Calculated properties

## Ti5Si3 [No. 193], O interstitial (O(i)), under 1 bar each of H2O and H2, if no compound forms
RPBE on rescaled r2SCAN geometries results
remark: not checked against measurements; beyond the dilute limit, so only a formal value
log₁₀ c_eq (dissolved O atoms per host atom, T = 100 °C): 33.0
log₁₀ c_eq (dissolved O atoms per host atom, T = 400 °C): 17.1
log₁₀ c_eq (dissolved O atoms per host atom, T = 800 °C): 9.8

## Hf [No. 194], O interstitial (O(i)), under 1 bar each of H2O and H2, if no compound forms
r2SCAN+rVV10 on rescaled r2SCAN geometries results
remark: the same calculation in r2SCAN missed its lab check on heats of solution; beyond the dilute limit, so only a formal value
log₁₀ c_eq (dissolved O atoms per host atom, T = 100 °C): 49.9
log₁₀ c_eq (dissolved O atoms per host atom, T = 400 °C): 26.8
log₁₀ c_eq (dissolved O atoms per host atom, T = 800 °C): 16.2

## Co [No. 194], one oxygen atom captured by a single vacancy, ferromagnetic, vacancies in equilibrium, under 1 bar each of H2O and H2, if no compound forms
RPBE results
remark: not checked against measurements
log₁₀ c_eq (dissolved O atoms per host atom, T = 100 °C): -44.2
log₁₀ c_eq (dissolved O atoms per host atom, T = 400 °C): -25.0
log₁₀ c_eq (dissolved O atoms per host atom, T = 800 °C): -15.9

## Zr [P63/mmc], interstitial O, under 1 bar each of H2O and H2, if no compound forms
RPBE on rescaled r2SCAN geometries results
remark: the same calculation in r2SCAN missed its lab check on heats of solution; beyond the dilute limit, so only a formal value
log₁₀ c_eq (dissolved O atoms per host atom, T = 100 °C): 36.9
log₁₀ c_eq (dissolved O atoms per host atom, T = 400 °C): 19.6
log₁₀ c_eq (dissolved O atoms per host atom, T = 800 °C): 11.7

## TiAlN2 [I41/amd], interstitial O, O takes a site of N and pushes that atom out, under 1 bar each of H2O and H2, if no compound forms
r2SCAN+rVV10 on rescaled r2SCAN geometries results
remark: not checked against measurements
log₁₀ c_eq (dissolved O atoms per host atom, T = 100 °C): -39.6
log₁₀ c_eq (dissolved O atoms per host atom, T = 400 °C): -22.9
log₁₀ c_eq (dissolved O atoms per host atom, T = 800 °C): -15.0

## TiSi2 [No. 63], O interstitial (O(i)), under 1 bar each of H2O and H2, if no compound forms
PBEsol on rescaled r2SCAN geometries results
remark: not checked against measurements
log₁₀ c_eq (dissolved O atoms per host atom, T = 100 °C): -26.5
log₁₀ c_eq (dissolved O atoms per host atom, T = 400 °C): -15.8
log₁₀ c_eq (dissolved O atoms per host atom, T = 800 °C): -10.6

## RuSi [No. 221], O interstitial (O(i)), under 1 bar each of H2O and H2, if no compound forms
PBEsol on rescaled r2SCAN geometries results
remark: not checked against measurements
log₁₀ c_eq (dissolved O atoms per host atom, T = 100 °C): -56.6
log₁₀ c_eq (dissolved O atoms per host atom, T = 400 °C): -32.0
log₁₀ c_eq (dissolved O atoms per host atom, T = 800 °C): -20.4

## Au [No. 225], one oxygen atom captured by a single vacancy, vacancies in equilibrium, under 1 bar of O2, if no compound forms
RPBE on rescaled r2SCAN geometries results
remark: not checked against measurements
log₁₀ c_eq (dissolved O atoms per host atom, T = 100 °C): -22.6
log₁₀ c_eq (dissolved O atoms per host atom, T = 400 °C): -14.0
log₁₀ c_eq (dissolved O atoms per host atom, T = 800 °C): -9.9

## Os [No. 194], O interstitial (O(i)), under 1 bar each of H2O and H2, if no compound forms
r2SCAN+rVV10 on rescaled r2SCAN geometries results
remark: the same calculation in r2SCAN missed its lab check on heats of solution
log₁₀ c_eq (dissolved O atoms per host atom, T = 100 °C): -67.4
log₁₀ c_eq (dissolved O atoms per host atom, T = 400 °C): -38.4
log₁₀ c_eq (dissolved O atoms per host atom, T = 800 °C): -24.8

## Ti [No. 194], one oxygen atom captured by a single vacancy, vacancies in equilibrium, under 1 bar each of H2O and H2, if no compound forms
PBEsol on rescaled r2SCAN geometries results
remark: not checked against measurements; a site further from the vacancy may bind it more; beyond the dilute limit, so only a formal value
log₁₀ c_eq (dissolved O atoms per host atom, T = 100 °C): 13.8
log₁₀ c_eq (dissolved O atoms per host atom, T = 400 °C): 7.1
log₁₀ c_eq (dissolved O atoms per host atom, T = 800 °C): 4.1

## Mo [No. 229], O interstitial (O(i)), under 1 bar of O2, if no compound forms
DFT (r2SCAN) results
remark: this method missed its lab check on heats of solution
log₁₀ c_eq (dissolved O atoms per host atom, T = 800 °C): -2.1

## NbAl3 [No. 139], O interstitial (O(i)), under 1 bar each of H2O and H2, if no compound forms
r2SCAN+rVV10 on rescaled r2SCAN geometries results
remark: not checked against measurements
log₁₀ c_eq (dissolved O atoms per host atom, T = 100 °C): -10.4
log₁₀ c_eq (dissolved O atoms per host atom, T = 400 °C): -6.6
log₁₀ c_eq (dissolved O atoms per host atom, T = 800 °C): -4.7

## Pd [No. 225], one oxygen atom captured by a single vacancy, vacancies in equilibrium, under 1 bar of O2, if no compound forms
RPBE on rescaled r2SCAN geometries results
remark: not checked against measurements; run without spin, though r2SCAN would give the crystal moments
log₁₀ c_eq (dissolved O atoms per host atom, T = 100 °C): -20.2
log₁₀ c_eq (dissolved O atoms per host atom, T = 400 °C): -12.8
log₁₀ c_eq (dissolved O atoms per host atom, T = 800 °C): -9.3

## RhSi [No. 62], O interstitial (O(i)), under 1 bar of O2, if no compound forms
r2SCAN+rVV10 on rescaled r2SCAN geometries results
remark: not checked against measurements
log₁₀ c_eq (dissolved O atoms per host atom, T = 100 °C): -7.8
log₁₀ c_eq (dissolved O atoms per host atom, T = 400 °C): -6.5
log₁₀ c_eq (dissolved O atoms per host atom, T = 800 °C): -5.9

## IrAl [No. 221], O interstitial (O(i)), under 1 bar of O2, if no compound forms
r2SCAN+rVV10 on rescaled r2SCAN geometries results
remark: not checked against measurements; the real crystal is probably full of vacancies, unlike this ideal one
log₁₀ c_eq (dissolved O atoms per host atom, T = 100 °C): -18.0
log₁₀ c_eq (dissolved O atoms per host atom, T = 400 °C): -11.8
log₁₀ c_eq (dissolved O atoms per host atom, T = 800 °C): -8.9

## Nb [No. 229], one oxygen atom captured by a single vacancy, vacancies in equilibrium, under 1 bar of O2, if no compound forms
PBEsol on rescaled r2SCAN geometries results
remark: not checked against measurements; beyond the dilute limit, so only a formal value
log₁₀ c_eq (dissolved O atoms per host atom, T = 100 °C): 22.4
log₁₀ c_eq (dissolved O atoms per host atom, T = 400 °C): 10.7
log₁₀ c_eq (dissolved O atoms per host atom, T = 800 °C): 5.4

## CoSi [No. 198], O interstitial (O(i)), under 1 bar of O2, if no compound forms
PBEsol on rescaled r2SCAN geometries results
remark: not checked against measurements
log₁₀ c_eq (dissolved O atoms per host atom, T = 100 °C): -21.2
log₁₀ c_eq (dissolved O atoms per host atom, T = 400 °C): -13.9
log₁₀ c_eq (dissolved O atoms per host atom, T = 800 °C): -10.5

## Ni2Al3 [No. 164], O interstitial (O(i)), under 1 bar each of H2O and H2, if no compound forms
PBEsol on rescaled r2SCAN geometries results
remark: not checked against measurements; beyond the dilute limit, so only a formal value
log₁₀ c_eq (dissolved O atoms per host atom, T = 100 °C): -0.6
log₁₀ c_eq (dissolved O atoms per host atom, T = 400 °C): -1.0
log₁₀ c_eq (dissolved O atoms per host atom, T = 800 °C): -1.0

## Ni3Si [Pm-3m], interstitial O, under 1 bar of O2, if no compound forms
RPBE on rescaled r2SCAN geometries results
remark: not checked against measurements
log₁₀ c_eq (dissolved O atoms per host atom, T = 100 °C): -22.4
log₁₀ c_eq (dissolved O atoms per host atom, T = 400 °C): -14.5
log₁₀ c_eq (dissolved O atoms per host atom, T = 800 °C): -10.8

## V [Im-3m], O trapped at a vacancy, vacancies in equilibrium, under 1 bar of O2, if no compound forms
DFT (r2SCAN) results
remark: not checked against measurements; run without spin, though r2SCAN would give the crystal moments; beyond the dilute limit, so only a formal value
log₁₀ c_eq (dissolved O atoms per host atom, T = 100 °C): 30.3
log₁₀ c_eq (dissolved O atoms per host atom, T = 400 °C): 15.0
log₁₀ c_eq (dissolved O atoms per host atom, T = 800 °C): 8.0

## IrSi [Pnma], interstitial O, under 1 bar of O2, if no compound forms
DFT (r2SCAN) results
remark: not checked against measurements
log₁₀ c_eq (dissolved O atoms per host atom, T = 100 °C): -6.4
log₁₀ c_eq (dissolved O atoms per host atom, T = 400 °C): -5.6
log₁₀ c_eq (dissolved O atoms per host atom, T = 800 °C): -5.2

## Pt [No. 225], O interstitial (O(i)), under 1 bar of O2, if no compound forms
DFT (r2SCAN) results
remark: this method missed its lab check on heats of solution; run without spin, though r2SCAN would give the crystal moments
log₁₀ c_eq (dissolved O atoms per host atom, T = 100 °C): -24.6
log₁₀ c_eq (dissolved O atoms per host atom, T = 400 °C): -15.7
log₁₀ c_eq (dissolved O atoms per host atom, T = 800 °C): -11.5

## CoAl [No. 221], O interstitial (O(i)), under 1 bar each of H2O and H2, if no compound forms
PBEsol on rescaled r2SCAN geometries results
remark: not checked against measurements; run without spin, though r2SCAN would give the crystal moments
log₁₀ c_eq (dissolved O atoms per host atom, T = 100 °C): -33.3
log₁₀ c_eq (dissolved O atoms per host atom, T = 400 °C): -19.1
log₁₀ c_eq (dissolved O atoms per host atom, T = 800 °C): -12.4

## TaN [P-6m2], interstitial O, under 1 bar of O2, if no compound forms
PBEsol on rescaled r2SCAN geometries results
remark: not checked against measurements
log₁₀ c_eq (dissolved O atoms per host atom, T = 100 °C): -10.6
log₁₀ c_eq (dissolved O atoms per host atom, T = 400 °C): -8.3
log₁₀ c_eq (dissolved O atoms per host atom, T = 800 °C): -7.2

## W [Pm-3n], O trapped at a vacancy, the lowest of the inequivalent W sites, vacancies in equilibrium, under 1 bar each of H2O and H2, if no compound forms
DFT (r2SCAN) results
remark: not checked against measurements
log₁₀ c_eq (dissolved O atoms per host atom, T = 100 °C): -55.3
log₁₀ c_eq (dissolved O atoms per host atom, T = 400 °C): -31.3
log₁₀ c_eq (dissolved O atoms per host atom, T = 800 °C): -20.0

## Al [No. 225], one oxygen atom captured by a single vacancy, vacancies in equilibrium, under 1 bar each of H2O and H2, if no compound forms
PBEsol on rescaled r2SCAN geometries results
remark: not checked against measurements; beyond the dilute limit, so only a formal value
log₁₀ c_eq (dissolved O atoms per host atom, T = 100 °C): 3.3
log₁₀ c_eq (dissolved O atoms per host atom, T = 400 °C): 1.3
log₁₀ c_eq (dissolved O atoms per host atom, T = 800 °C): 0.5

## Ag [No. 225], one oxygen atom captured by a single vacancy, vacancies in equilibrium, under 1 bar of O2, if no compound forms
DFT (r2SCAN) results
remark: not checked against measurements
log₁₀ c_eq (dissolved O atoms per host atom, T = 100 °C): -9.4
log₁₀ c_eq (dissolved O atoms per host atom, T = 400 °C): -6.6
log₁₀ c_eq (dissolved O atoms per host atom, T = 800 °C): -5.1

## Rh [No. 225], one oxygen atom captured by a single vacancy, vacancies in equilibrium, under 1 bar of O2, if no compound forms
PBEsol on rescaled r2SCAN geometries results
remark: not checked against measurements
log₁₀ c_eq (dissolved O atoms per host atom, T = 100 °C): -26.0
log₁₀ c_eq (dissolved O atoms per host atom, T = 400 °C): -16.0
log₁₀ c_eq (dissolved O atoms per host atom, T = 800 °C): -11.4

## RuAl [No. 221], O interstitial (O(i)), under 1 bar of O2, if no compound forms
r2SCAN+rVV10 on rescaled r2SCAN geometries results
remark: not checked against measurements; beyond the dilute limit, so only a formal value
log₁₀ c_eq (dissolved O atoms per host atom, T = 100 °C): 9.8
log₁₀ c_eq (dissolved O atoms per host atom, T = 400 °C): 3.4
log₁₀ c_eq (dissolved O atoms per host atom, T = 800 °C): 0.5

## Mo3Si [No. 223], O interstitial (O(i)), under 1 bar of O2, if no compound forms
PBEsol on rescaled r2SCAN geometries results
remark: not checked against measurements
log₁₀ c_eq (dissolved O atoms per host atom, T = 100 °C): -12.2
log₁₀ c_eq (dissolved O atoms per host atom, T = 400 °C): -8.7
log₁₀ c_eq (dissolved O atoms per host atom, T = 800 °C): -7.0

## ScAl [Pm-3m], interstitial O, under 1 bar each of H2O and H2, if no compound forms
r2SCAN+rVV10 on rescaled r2SCAN geometries results
remark: not checked against measurements; beyond the dilute limit, so only a formal value
log₁₀ c_eq (dissolved O atoms per host atom, T = 100 °C): 35.3
log₁₀ c_eq (dissolved O atoms per host atom, T = 400 °C): 18.8
log₁₀ c_eq (dissolved O atoms per host atom, T = 800 °C): 11.3

## HfN [No. 225], O interstitial (O(i)), under 1 bar of O2, if no compound forms
r2SCAN+rVV10 on rescaled r2SCAN geometries results
remark: not checked against measurements; beyond the dilute limit, so only a formal value
log₁₀ c_eq (dissolved O atoms per host atom, T = 100 °C): 6.0
log₁₀ c_eq (dissolved O atoms per host atom, T = 400 °C): 1.0
log₁₀ c_eq (dissolved O atoms per host atom, T = 800 °C): -1.2